First-principles data

compound & space group & case & theory & remark & result \\
\hline
Ti10SiGe & C2/m & - & PET-OMAD-S (machine-learned potential) & - & VRH shear modulus G 40.11 GPa; E$_{Hill}$ 107.4 GPa; frequency of the highest optical mode at Γ in the computed cell 296.8 cm-1; ΔE$_{mix}$ vs. Cmmm Ti$_{5}$Si and Cmmm Ti$_{5}$Ge 0.873 meV per atom; Poisson's ratio (Voigt–Reuss–Hill average) 0.339; polycrystalline P-wave velocity 5.680 km s⁻¹ \\
CdTl$_{2}$GeS$_{4}$ (001) & I-42m & 6.5 Å thick & DFT (LDA) & doubtful: it includes the strain energy of another functional's geometry & surface formation energy 0.97 J/m^2 \\